First-principles data

Task: estimate the DFT-r2SCAN result for largely disordered Zr$_{3}$La on amorphous HfO$_{2}$, with 7 interfacial O atoms per nm² (remark: a learned potential made the glass).
Answer: work function of the parted electrode 3.143 eV

Task: estimate the DFT-r2SCAN result for largely disordered Al$_{3}$Ir on amorphous ZrO$_{2}$, with 2 interfacial O atoms per nm² (remark: a learned potential made the glass).
Answer: work function of the parted electrode 4.225 eV and unrelaxed work of separation 3.144 J/m²

Q: What does DFT-r2SCAN give for crystalline Mo3WC4 on amorphous HfO2 (remark: a learned potential made the glass)?
A: The work function of the parted electrode is 4.149 eV and the unrelaxed work of separation is 1.374 J/m².

Q: What does DFT-r2SCAN give for Nb$_{3}$Lu on amorphous Al$_{2}$O$_{3}$ (remark: a learned potential made the glass)?
A: The work function of the parted electrode is 3.077 eV and the unrelaxed work of separation is 3.479 J/m².

Task: estimate the DFT-r2SCAN result for crystalline HfWC$_{2}$ on amorphous ZrO$_{2}$, with 2 interfacial O atoms per nm² (remark: a learned potential made the glass).
Answer: work function of the parted electrode 5.297 eV and unrelaxed work of separation 3.944 J/m²

Task: estimate the DFT-r2SCAN result for Cu$_{3}$Si on amorphous HfO$_{2}$ (remark: a learned potential made the glass).
Answer: work function of the parted electrode 4.334 eV and unrelaxed work of separation 1.147 J/m²

Task: estimate the DFT-r2SCAN result for Ru$_{3}$Os on amorphous HfO$_{2}$ (remark: a learned potential made the glass).
Answer: work function of the parted electrode 4.594 eV and unrelaxed work of separation 2.021 J/m²

Q: What does DFT-r2SCAN give for crystalline V$_{3}$YN$_{4}$ on amorphous HfO$_{2}$ (remark: a learned potential made the glass)?
A: The work function of the parted electrode is 2.832 eV and the unrelaxed work of separation is 2.417 J/m².